## CrSeBr (space group Pmmn), sheet, 2 layers
LDA results
largest local spin magnetic moment μ_spin: 2.720 μB